{"compound": "Sc₆BiAs₂Se₃", "space_group": "C2/m", "method": "DFT-r2SCAN", "NN Sc–As separation [angstrom]": 2.68, "NN Sc–Se separation [angstrom]": 2.69, "NN Sc–Bi separation [angstrom]": 2.89}
{"compound": "strontium stannate", "space_group": "P4/mbm", "method": "DFT-r2SCAN", "average QTAIM charge of Sr [e]": 1.64, "average QTAIM charge of Sn [e]": 2.60, "average QTAIM charge of O [e]": -1.41}
{"compound": "TiVRu2", "space_group": "Fm-3m", "method": "DFT-r2SCAN", "absorption cross section per unit volume of a small sphere in water from 400 to 700 nm [μm²/μm³]": 6.2, "absorption cross section per unit volume of a small sphere in water from 700 to 1350 nm [μm²/μm³]": 3.1}
{"compound": "RbLuTe₂", "space_group": "P6₃/mmc", "method": "r2SCAN+rVV10 shifted to the HSE06 gap", "theoretical absorption threshold measured from the band-gap energy [eV]": 1.03, "threshold energy for direct absorption of 10 per micrometer [eV]": 3.18, "absorption coefficient at 589 nm from direct transitions [per μm]": 0.00, "theoretical maximum power conversion efficiency of a 0.5 μm thick solar cell from direct absorption [%]": 2.4}
{"compound": "calcium cyanamide", "space_group": "P2₁/c", "method": "r2SCAN shifted to the HSE06 gap", "n_∞": 1.85, "ion-clamped dielectric constant": 3.41, "n at 589 nm": 1.88, "double refraction at long wavelengths": 0.315, "birefringence at 589 nm": 0.341, "Abbe no.": 33}
{"compound": "La₄Pt₂Au", "space_group": "I4₁/amd", "method": "DFT-r2SCAN", "intraband plasma frequency [eV]": 1.98, "square root of the mean-square Fermi velocity [×10⁵ m/s]": 1.94, "ρ_0λ product [×10⁻¹⁶ Ω m²]": 27.2, "lowest Drude plasma frequency [eV]": 1.65, "plasma frequency along the direction where it is highest [eV]": 2.13, "ρ × λ (best axis) [×10⁻¹⁶ Ω m²]": 24.1}
{"compound": "HfTiAs2", "space_group": "R3m", "method": "DFT-r2SCAN", "Im ε_inter at ħω = 3 eV": 18, "Im ε_inter at ħω = 5 eV": 9.0}
{"compound": "Y₆PdTe₂", "space_group": "P-62m", "method": "r2SCAN+rVV10", "average Bader volume per Y atom [Å3]": 21.4, "average Bader volume per Pd atom [Å3]": 35.0, "average Bader volume per Te atom [Å3]": 39.5}
{"compound": "K₂Cr₂TiS₆", "space_group": "C2/m", "method": "DFT-r2SCAN", "average QTAIM charge of K [e]": 0.82, "average QTAIM charge of Cr [e]": 1.42, "average QTAIM charge of Ti [e]": 1.92, "average QTAIM charge of S [e]": -1.07}
{"compound": "K2HgReCl8", "space_group": "P2/m", "method": "r2SCAN+rVV10 shifted to the HSE06 gap", "n_∞": 1.79, "ion-clamped dielectric constant": 3.22, "n at 589 nm": 1.84, "double refraction at long wavelengths": 0.104, "birefringence at 589 nm": 0.113, "Abbe no.": 19}
{"compound": "NbPd₆Te", "space_group": "P4/mmm", "method": "DFT-r2SCAN", "ε_1 at 633 nm": 3.6, "ε_2 at 633 nm": 29}
{"compound": "CeRh₂Si₂", "space_group": "I4/mmm", "method": "DFT-r2SCAN", "Im ε_inter at ħω = 0.5 eV": 55, "Im ε_inter at ħω = 0.75 eV": 46, "Im ε_inter at ħω = 1 eV": 35, "Im ε_inter at ħω = 1.25 eV": 40, "Im ε_inter at ħω = 1.5 eV": 31, "Im ε_inter at ħω = 2 eV": 18}
{"compound": "MgCoGe", "space_group": "P4/nmm", "method": "DFT-r2SCAN", "net spin moment [μB per atom]": 0.00}
{"compound": "LaRuIrGe₂", "space_group": "I-4m2", "method": "DFT-r2SCAN", "average Bader volume per La atom [Å3]": 20.9, "average Bader volume per Ru atom [Å3]": 18.5, "average Bader volume per Ir atom [Å3]": 21.4, "average Bader volume per Ge atom [Å3]": 16.5}
{"compound": "LiAgP₂S₆", "space_group": "C2/c", "method": "DFT-r2SCAN", "electron effective mass m_e* at 10° from the (001) normal [m_e]": 1.0, "effective electron mass in the b direction [m_e]": 2.0, "electron effective mass along a direction 10° from [100] [m_e]": 2.2}
{"compound": "MgRh5", "space_group": "Cm", "method": "DFT-r2SCAN", "average Bader volume per Mg atom [Å3]": 5.0, "average Bader volume per Rh atom [Å3]": 15.9}